[RPBE] silicon carbide (F4̄3m), under uniaxial compression along [111], all other stress components relaxed (remark: not checked against measurements): ideal compressive strength σc (first local maximum in true stress) = 115.8 GPa, compressive ε_eng at σ_peak = 24 %
[ωB97X-D3(BJ)] vapor-phase conversion of Pt(PF₃)₃ and N₂O to PtO(PF₃)₃ and N₂ via oxygen transfer (remark: a species has a lower, rearranged form; a species is a high-lying triplet, not what would really form): change in entropy from reactants to products at 298 K and 1 bar = 23.3 J/(mol K), zero-point energy correction to the reaction enthalpy = -10.1 kJ mol⁻¹
[optB88-vdW//rev-vdW-DF2] surface step Ir(acac)(CO)₂* → Ir(acac)(CO)* + CO* on O-precovered Ir(111) (7.4 O/nm²), 1.61 nm² cell, acac: acetylacetonate (remark: the same calculation in rev-vdW-DF2 missed its lab check on clean surfaces' barriers): Ea from the adsorbed reactant = 0.52 eV
[PBEsol on HSE06 geometries] θ-aluminum oxide (C2/m), H interstitial complexed with the H interstitial, charge -1, spin 1/2, about C1 symmetry, nucleus: O with 3 Al at 1.76 to 1.86 Å, 2.34 Å from the atom with the most spin (remark: this charge is never the stable one): ¹⁷O isotropic hyperfine coupling constant = -29.7 MHz, anisotropic part b of the ¹⁷O hyperfine interaction (A∥ = a_iso + 2b) = -7.66 MHz, electric quadrupole interaction constant eQV_zz/h of O-17 = 3.42 MHz, N↑ − N↓ in the atom's Voronoi cell = 0.046 electrons